DFT results

r2SCAN ΔSCF on r2SCAN+rVV10 geometries predicts that a Si atom (in C7H18NSi, which has no bond to the surface; bonded to N and 3 C) of reacted trimethyl(pyrrolidino)silane (turned into C7H18NSi (with H from the slab, with no bond to the surface)) on amorphous SiO2 surface with OH at an areal density of 4.1 nm⁻² (adsorbed at an areal density of 0.69/nm²) (remark: not checked against measurements; one small patch, and a learned potential made the glass; the surface is metastable, as it has a lower form; other products may be lower) has a core-level Si 2p3/2 binding-energy shift (relative to Si bonded to N and 3 C in gaseous SiMe3(NC4H8)) of 1.33 eV, an initial-state part of the Si 2p3/2 shift (relative to Si bonded to N and 3 C in gaseous SiMe3(NC4H8)) of 1.84 eV and a final-state (screening) part of the Si 2p3/2 shift (relative to Si bonded to N and 3 C in gaseous SiMe3(NC4H8)) of -0.51 eV.